[PBEsol on HSE06 geometries] HfO2 on Si(001), O vacancy with added H (charge +1; 1.7 Å into the amorphous HfO2 from the interface; nearest its centre are H at 0.0 Å, O at 1.0 Å and O at 2.2 Å) in a stack (remark: atoms' shifts narrowly missed their lab check; one small model of the interface; atoms move off their sites; the passivant doesn't stay bonded at the defect): defect-induced Hf 4f core-level binding energy shift (initial-state approximation, single atom at 2.9 Å from the defect centre, lower-valued of 2 groups there) = -0.02 eV, initial-state Hf 4f core-electron binding energy shift (ΔCEBE) induced by the defect on one atom lying 2.9 Å from its centre, the higher in value of 2 classes at that radius = 0.29 eV, defect-induced initial-state O 1s core-level shift for one atom 2.9 Å from the defect center = 0.41 eV, defect-induced initial-state O 1s core-level shift for one atom 3.3 Å from the defect center = 0.02 eV, defect-induced initial-state O 1s core-level shift for one atom 3.4 Å from the defect center = 0.26 eV, defect-induced initial-state Si 2p core-level shift for one atom 3.4 Å from the defect center = -0.20 eV
[PBEsol on r2SCAN geometries] m-HfO2(010) with TiN(001) top and bottom electrodes and 7.5 additional O atoms per nm², Ti on Hf's site (2.9 Å into the monoclinic HfO2(010) from the electrode's outer plane; nearest its centre are Ti at 0.0 Å, O at 1.9 Å and O at 1.9 Å) in a stack (remark: atoms' shifts narrowly missed their lab check; one small model of the interface): defect-induced initial-state Hf 4f core-level shift for one atom 3.3 Å from the defect center = 0.01 eV, defect-induced initial-state Ti 2p core-level shift for one atom 3.3 Å from the defect center = 0.02 eV, defect-induced initial-state O 1s core-level shift for one atom 3.5 Å from the defect center = -0.01 eV